Calculated properties

SiH₃(NiPr₂) on Si(110) terminated by one H atom per surface Si atom (molecularly adsorbed at 0.80 per nm²) was studied in rev-vdW-DF2//r2SCAN+rVV10 (remark: not checked against measurements), where its adsorption energy (negative if bound) equals -0.43 eV.
Within DFT-r2SCAN, Au at the Cu/TaN coincidence phase boundary, (111) plane of Cu against the N-terminated (0001) plane of WC-type TaN (substituting for Cu 0.8 Å from the interface plane, one solute atom per 0.66 nm², matched at 4:3 surface cells, rotated by 30°, TaN strained by -0.6% and -0.6%) (remark: not checked against measurements; an idealized interface, with no sites tried inside the TaN) is found to have a segregation energy from a substitutional site in bulk Cu (negative if bound) of 0.89 eV.
Within DD-PBE0 on HSE06 geometries, a pair made of a substitutional Sc impurity at the Al site and a substitutional Be impurity at the Al site in aluminum nitride (AlN) (net charge +1, spin quantum number 1, approx. C1 local symmetry) is found to have a net spin on all the Al atoms of 0.01 electrons, a net spin on all the Be atoms of 0.01 electrons, a net spin on all the N atoms of 1.92 electrons and a net spin on all the Sc atoms of 0.06 electrons.
The band of the Al-Cl stretch of Cl bonded to Al (one mode per cell) at the reacting site before the step O-H* + O-AlCl2* → (O)2AlCl* + HCl (earlier: AlCl3 monomer binds at O-H and loses Cl as HCl) on OH-terminated amorphous InGaZnO₄ (6.9 OH nm⁻²) (A_cell = 1.2 nm²) was studied in r2SCAN+rVV10 (remark: not checked against measurements; one small patch, and a learned potential made the glass; other bonds also changed, which the equation doesn't show), where its infrared intensity (per cell, field normal to the surface) equals 44 km/mol.
indium on the arsenic site near the HfO₂/indium-terminated InAs(001) interface (1.1 Å into the InAs from interface 2, the lower cation-terminated (001) face of InAs against HfO2, at a site bonded to 4 In) was studied in DFT-r2SCAN (remark: one site in one model; one charge is only metastable; includes a wider rearrangement of the stack; not converged with the cell's size; its depth differs with its charge; the same calculation in HSE06 missed its lab check), where its transition level above valence band of InAs (+2/+1) equals 0.47 eV.
a near-interface oxygen vacancy in the Al₂O₃/In-terminated InP(001) stack (0.1 Å into the amorphous Al2O3 from interface 1, the upper cation-terminated (001) face of InP against Al2O3, at a site bonded to 1 Al + 2 In) was studied in TASK (remark: one site in one model; includes a wider rearrangement of the stack; a charge may be bound only by the small cell; the same calculation in HSE06 missed its lab check), where its transition level above valence band of InP (0/-1) equals 1.62 eV.
Within rev-vdW-DF2, an ordered monolayer of the phosphonic acid C7H9O3P (R-PO(OH)2 → RPO3H* + ½ H2, R = benzyl) on bare Ni(111) surface (2-molecule cell, 3.85 molecules/nm²) (remark: not checked against measurements) is found to have a reaction energy per molecule (from the uncoated surface and the gas, negative if favourable) of -1.83 eV, a reaction energy per area (from the uncoated surface and the gas, negative if favourable) of -7.1 eV/nm² and a work function of the uncoated surface of 5.37 eV.
The etch step (*Ge)2GeI2 → the surface without it + GeI2(g) (GeI2 leaving; once the site has reacted with 1 HI) on H-terminated Ge(100)-(2×1) (one H per dimer atom) (1.28 nm² slab model) was studied in transition-state theory on RPBE//r2SCAN+rVV10 (remark: r2SCAN+rVV10 missed its lab check on barriers; the products lie above the transition state; the saddle may be that of another motion), where its log10 of the rate constant of crossing the barrier in s⁻¹ (25 °C) equals 5.6, its log10 of the rate constant of crossing the barrier in s⁻¹ (250 °C) equals 9.2 and its log10 of the rate constant of crossing the barrier in s⁻¹ (600 °C) equals 11.2.
Within r2SCAN ΔSCF on r2SCAN+rVV10 geometries, an O atom (bonded to H and C, and to La of the surface; donating an H bond to O) of intact adsorbed acetylacetone (enol) on (0001)-oriented hexagonal La₂O₃ with a hydroxylated surface carrying 10.0 OH sites per nm² (surface coverage 0.83 nm⁻²) (remark: its lab check passed, but had no case like this; one of several forms of this termination; the surface is metastable, as it has a lower form; at best metastable, as a reacted form is lower; a bond of the surface opens; a little less sure, as it converged slowly) is found to have a core-level O 1s binding energy (from the vacuum level of the adsorbate-free surface, calibrated to one measured line) of 535.63 eV.
Within DFT-HSE06, a pair made of interstitial H and a substitutional Y impurity at the Hf site in monoclinic hafnium dioxide (P2₁/c) (most stable configuration of each charge state) (remark: the supercell may bias an open shell's anisotropy; not checked against measurements) is found to have a slope of the formation energy with tensile biaxial strain in the (001) plane (charge +1, Fermi level at the valence band top) of -172 meV/% and a slope of the formation energy with tensile strain under uniaxial stress along [100] (charge +1, Fermi level at the valence band top) of -41 meV/%.
The (111) surface of AlSb (F-43m) (21.4 Å slab, relaxed in the 1×1 cell, cut between atomic planes 2.67 Å apart, with Al outermost on one side and Sb on the other, on the side cut with Al outermost, for the outermost Sb atom) was studied in DFT-r2SCAN (remark: the clean faces are a reconstruction, which may need heat to form; may depend on the slab's thickness), where its outward displacement from the bulk site equals 0.11 Å, its lateral displacement from the bulk site equals 0.01 Å, its Bader charge equals -1.59 e, its shortest Sb-Al distance equals 2.719 Å and its atomic magnetic moment equals 0.03 μB.
A Zn atom (bonded to 3 O; 3.67 Å from the defect) at an O vacancy (charge 0; the missing O was bonded to 2 Ga and 1 Zn; nearest metals Ga at 1.5 Å, Ga at 1.6 Å, Zn at 2.3 Å, Zn at 3.3 Å and Ga at 3.6 Å) in amorphous oxide of Ga and Zn in the atomic ratio 1:1 was studied in HSE06 on r2SCAN geometries (remark: such values missed their lab check; a learned potential made the glass), where its quadrupole coupling C_Q of ⁶⁷Zn equals 56.2 MHz.
an isolated pair of neutral Os and Tl atoms (lowest electronic state found, relative to the separate atoms) was studied in scalar-relativistic PBE0 (remark: not checked against measurements), where its interaction energy (0.45 Å apart) equals 8059.4 eV, its interaction energy (0.5 Å apart) equals 5588.0 eV, its interaction energy (0.6 Å apart) equals 2890.5 eV, its interaction energy (0.7 Å apart) equals 1612.3 eV, its interaction energy (0.8 Å apart) equals 939.0 eV and its interaction energy (0.9 Å apart) equals 565.5 eV.
Within optB86b-vdW on r2SCAN geometries, Li on Al's site in AuAl2 (Fm-3m) (rich limits set by the pure elements or spontaneous vacancies, ignoring other compounds) (remark: not checked against measurements) is found to have a solution energy (Au-rich, Li from bulk Li) of -0.60 eV and a solution energy (Al-rich, Li from bulk Li) of 0.06 eV.
Within DFT (LDA), polar orthorhombic (Pca21) ZrO2 with Be on 3.12% of the cation sites and compensating vacancies on 1.56% of the O sites (clamped to the polar phase's (001) plane at +2% biaxial strain, in its own lowest orientation, one quasi-random Zr31BeO63 cell) (remark: not checked against measurements) is found to have an energy relative to the polar Pca21 film of -1.0 meV per formula unit.
Within r2SCAN-D4/SMD//B3LYP-D4, aqueous-phase Ga–As bond scission in the GaAs cluster model Ga(OH)₂(H₂O)-AsH₂ by CH3COOH (with 3 extra explicit water molecules and 1 M etchant, route where the new group first attaches to the metal) (remark: this method missed its lab check; the metal has fewer neighbors than in many solids, so may react far more easily than its film; the metal may hold too few waters; ωB97M-V's barriers on metals are below measured ones) is found to have a Gibbs energy barrier at 25 °C (largest rise from the reactants or any minimum reached first) of 64.8 kJ/mol and a log10 of the Eyring rate per bond in s⁻¹ (25 °C, 1 mol/L of etchant) of 1.4.